Computed values

| Crystal | System | Theory | Remark | PL FWHM (0 K, hole capture, initial charge -6) [eV] |
|---|---|---|---|---|
| monoclinic HfO2 | Ir at the Hf position, μ_tot(q = -5) = 0 μB, μ_tot(q = -6) = 1 μB, q = -5 in a metastable atomic configuration | DFT-r2SCAN | the same atoms are lower as another defect; an unsure charge correction; one charge would lose its carrier to a band; the host also self-traps holes; such values missed their lab check | 0.46 |